Computed values

1. Sn₃O₂F₂ in P4̄2₁c: r2SCAN net spin moment 0.00 μB/atom
2. Ir₂AlGe₂ in P3̄m1: r2SCAN net spin moment 0.00 μB/atom